Q: What does rVV10 give for Hf4Si2AsPTe4 in I-42m?
A: The enthalpy of formation is -0.7 eV per atom.

Q: What does DFT (PBEsol) give for Cd2Hg2S3Te in Pm?
A: The enthalpy of formation is -0.4 eV per atom.

Q: What does SevenNet-l3i5 (machine-learned potential) give for TaW5 in Cmmm?
A: The enthalpy of formation is -0.1 eV per atom.

Task: estimate the r2SCAN meta-GGA result for HfNb3N4 in Pmm2.
Answer: enthalpy of formation -1.4 eV per atom